Calculated properties

| Compound | Symmetry | Method | Density [g/cm³] | Energy above competing phases [meV/atom] | Cohesive energy [eV/atom] |
|---|---|---|---|---|---|
| KLaF4 | P4/mmm | r2SCAN meta-GGA | 4.11 | 18 | 5.38 |
| Tl₂CdCl₄ | Cmce | r2SCAN+rVV10 | 5.34 | 39 | 2.91 |